First-principles data

harmonic transition-state theory on rev-vdW-DF2 run on elementary step NH3(ad) → NH2(ad) + H(ad) on acac-modified Ru(0001) (ligand density 1.9 nm⁻²), 1.59 nm² cell, acac: acetylacetonate (remark: this method missed its lab check on clean surfaces' barriers; the barrier may be too high, as the path starts above the reactants' lowest state) finished: log10 of the forward rate constant in s⁻¹ (200 °C) = -2.1, log10 of the forward rate constant in s⁻¹ (300 °C) = 0.7, log10 of the forward rate constant in s⁻¹ (400 °C) = 2.8, log10 of the backward rate constant in s⁻¹ (300 °C, per site at unit coverages) = 1.9
HSE06-D3//r2SCAN+rVV10 run on pyridine adsorbed on Si(100)-(2×1), with one F on each dimer atom, molecular adsorbate, areal density 0.85 nm⁻² (remark: not checked against measurements; at best metastable, as a reacted form is lower in r2SCAN+rVV10) finished: adsorption energy (negative if bound) = -0.60 eV
GGA-PBEsol run on wurtzite Al0.75Sc0.25N with La on 16.7% of the cation sites, (0001) film at -2% biaxial strain, one quasi-random Al28Sc12La8N48 cell, lowest unconstrained path found for polarization reversal in 48 formula units (remark: not checked against measurements; the path passes a structure below both polar states) finished: switching barrier = 26.6 meV per formula unit
B3LYP-D4/C-PCM run on the first transition state in the aqueous cleavage of the Si-O bond of Si(OH)3-OSO2OH (a cluster model of SiO2 in sulfuric acid) by H3PO4, 3 further explicit waters, etchant at 1 mol/L, associative path; at this point: Si-O forms finished: Si-O distance (bond to the leaving group) = 1.694 Å, magnitude of the imaginary frequency = 112 cm-1, Si-O distance (forming bond) = 2.113 Å, angle between the forming bond and the bond to the leaving group = 86 degrees
PBEsol on r2SCAN+rVV10 geometries run on Mg_Al at the 180° domain wall parallel to (11-20) in hexagonal wurtzite AlN, armchair polarity inversion boundary, -1 charge state, one defect for every 107 Å² of boundary (remark: not checked against measurements; uncorrected for its images' field, which can attract the wall) finished: binding energy to the wall (positive if they attract) = 0.015 eV, size of its energy difference between the two domains = 0.000 eV
PBE0-D3(BJ)//ωB97X-D3(BJ) run on the gas-phase dissociative electron attachment e⁻ + MgMe(NH2) → MgMe⁻ + NH2 (remark: not checked against measurements) finished: thermochemical threshold energy at 0 K = 2.58 eV
HSE06 hybrid DFT run on beryllium- and silicon-codoped wurtzite AlN, with 25% and 25% of cation sites occupied, respectively, cell and ions relaxed to zero stress, single Al24Be12Si12N48 SQS cell (remark: this method missed its lab check) finished: calculated band gap (counting any defect levels) = 5.15 eV
LAK on r2SCAN geometries run on amorphous InGaZnO4, O atom (bonded to 1 In, 1 Ga and 1 Zn; 2.71 Å from the defect) at interstitial H (charge -1; as H on metal; nearest metals In at 1.8 Å, In at 2.0 Å, Ga at 3.0 Å, Ga at 3.0 Å and In at 3.1 Å) (remark: such values missed their lab check; a learned potential made the glass; usually not the lowest form at this charge; includes a lasting rearrangement of the glass; the sign means little, as η is near 1) finished: quadrupole coupling C_Q of ¹⁷O = 4.31 MHz